DFT results

## Co6CuTi5 (No. 71), +1.5% uniaxial strain along [001]
EAM (force field) results
remark: doubtful: it relaxed to a cell whose proportions differ from the given one's by over 8%
volume: 14 Å³/atom